DFT results

## trigonal KGeVCl$_6$ (space group No. 149), (11$\bar{2}$0) surface, d$_{slab}$ = 6.5 Å
PET-OMat-S (machine-learned potential) results
E$_{surf}$: 0.06 J m-2

## hexagonal SrAs (space group No. 187), (11$\bar{2}$0) surface, d$_{slab}$ = 14.4 Å
LDA results
remark: doubtful: it includes the strain energy of another functional's geometry
E$_{surf}$: 0.81 J m-2

## rhombohedral Y$_2$TeS (space group No. 160), (11$\bar{2}$0) surface, d$_{slab}$ = 4.0 Å
r2SCAN results
E$_{surf}$: 0.86 J m-2

## WPt5 (space group Cmmm), (100) surface, 3.9 Å film
WC results
remark: doubtful: it includes the strain energy of another functional's geometry
E$_{surf}$: 2.56 J m-2

## hexagonal LaNbSi$_3$ (space group No. 194), (11$\bar{2}$0) surface, d$_{slab}$ = 12.4 Å
PBEsol results
E$_{surf}$: 1.78 J m-2

## monoclinic Fe$_2$Co$_3$Ni$_2$ (space group No. 12), (100) surface, d$_{slab}$ = 3.8 Å
HSE06 results
remark: doubtful: it includes the strain energy of another functional's geometry
E$_{surf}$: 2.16 J m-2

## LuB2C (space group Pbam), (100) surface, 13.3 Å film
vdW-DF-C09 results
remark: doubtful: it includes the strain energy of another functional's geometry
E$_{surf}$: 3.27 J m-2

## Zn5S4Se (space group I-4m2), (100) surface, 3.8 Å film
r2SCAN results
E$_{surf}$: 0.41 J m-2

## Co2PdSi2 (space group P4/mbm), (100) surface, 9.9 Å film
PET-OMat-S (machine-learned potential) results
E$_{surf}$: 2.04 J m-2

## monoclinic Pt$_4$Ni$_5$ (space group No. 12), (110) surface, d$_{slab}$ = 6.7 Å
HSE06 results
remark: doubtful: it includes the strain energy of another functional's geometry
E$_{surf}$: 1.73 J m-2

## rhombohedral Y$_2$NO (space group No. 166), (10$\bar{1}$0) surface, d$_{slab}$ = 9.8 Å
r2SCAN+D3(BJ) results
remark: doubtful: it includes the strain energy of another functional's geometry
E$_{surf}$: 2.12 J m-2

## orthorhombic NiTeO$_4$ (space group No. 74), (110) surface, d$_{slab}$ = 8.5 Å
r2SCAN results
remark: not the ground state
E$_{surf}$: 0.77 J m-2

## orthorhombic Pd$_6$Ag$_5$Bi (space group No. 65), (010) surface, d$_{slab}$ = 18.7 Å
optB88-vdW results
remark: doubtful: it includes the strain energy of another functional's geometry
E$_{surf}$: 1.32 J m-2

## tetragonal CaCu$_2$P$_2$ (space group No. 129), (100) surface, d$_{slab}$ = 7.9 Å
r2SCAN results
E$_{surf}$: 0.92 J m-2

## monoclinic BeCdHgTe$_3$ (space group No. 8), (010) surface, d$_{slab}$ = 8.7 Å
r2SCAN results
E$_{surf}$: 0.21 J m-2

## monoclinic Ba$_4$SrAu (space group No. 11), (110) surface, d$_{slab}$ = 10.6 Å
HSE06 results
remark: doubtful: it includes the strain energy of another functional's geometry
E$_{surf}$: 0.28 J m-2

## hexagonal lanthanum oxysulphide, (11$\bar{2}$0) surface, d$_{slab}$ = 4.0 Å
PBEsol results
E$_{surf}$: 0.88 J m-2

## hexagonal Y$_6$MnSn$_2$ (space group No. 189), (10$\bar{1}$0) surface, d$_{slab}$ = 14.0 Å
HSE06 results
remark: doubtful: it includes the strain energy of another functional's geometry
E$_{surf}$: 1.07 J m-2

## cubic TiCrIrZn (space group No. 216), (110) surface, d$_{slab}$ = 6.4 Å
PBEsol results
E$_{surf}$: 2.41 J m-2

## hexagonal MoRu$_4$Co (space group No. 187), (11$\bar{2}$0) surface, d$_{slab}$ = 5.4 Å
PBEsol results
E$_{surf}$: 3.34 J m-2

## Ba3Pt7Ga2 (space group C2/m), (100) surface, 9.2 Å film
PBEsol results
E$_{surf}$: 1.14 J m-2

## monoclinic Ga$_8$Al$_3$ (space group No. 12), (100) surface, d$_{slab}$ = 12.8 Å
HSE06 results
remark: doubtful: it includes the strain energy of another functional's geometry
E$_{surf}$: 0.58 J m-2

## SrCO3 (space group P21/m), (010) surface, 10.1 Å film
SevenNet-l3i5 (machine-learned potential) results
E$_{surf}$: 0.66 J m-2

## Zr2TiN2 (space group C2/m), (010) surface, 6.9 Å film
HISS results
remark: doubtful: it includes the strain energy of another functional's geometry
E$_{surf}$: 1.78 J m-2

## orthorhombic Au$_2$Ag$_3$ (space group No. 71), (001) surface, d$_{slab}$ = 7.2 Å
r2SCAN results
E$_{surf}$: 1.04 J m-2

## trigonal CaMgCu$_2$P$_2$ (space group No. 164), (11$\bar{2}$0) surface, d$_{slab}$ = 7.9 Å
HSE06 results
remark: doubtful: it includes the strain energy of another functional's geometry
E$_{surf}$: 0.86 J m-2

## RaO (space group Fm-3m), (110) surface, 22.1 Å film
TPSS results
remark: doubtful: it includes the strain energy of another functional's geometry
E$_{surf}$: 0.61 J m-2

## trigonal Pt$_4$Cu$_3$Al$_3$ (space group No. 156), (11$\bar{2}$0) surface, d$_{slab}$ = 6.2 Å
HSE06 results
remark: doubtful: it includes the strain energy of another functional's geometry
E$_{surf}$: 1.33 J m-2

## orthorhombic NaCoF$_3$ (space group No. 62), (001) surface, d$_{slab}$ = 10.7 Å
MACE-MPA-0 (machine-learned potential) results
remark: not the ground state
E$_{surf}$: 0.55 J m-2

## AgCuAl3 (space group I4mm), (110) surface, 4.0 Å film
EAM (force field) results
E$_{surf}$: 1.19 J m-2

## rhombohedral NiTeS$_2$ (space group No. 166), (11$\bar{2}$0) surface, d$_{slab}$ = 6.8 Å
LDA results
remark: doubtful: it includes the strain energy of another functional's geometry
E$_{surf}$: 0.62 J m-2

## tetragonal Zr$_5$Mo (space group No. 123), (101) surface, d$_{slab}$ = 9.5 Å
PET-MAD-S 1.6 (machine-learned potential) results
E$_{surf}$: 1.97 J m-2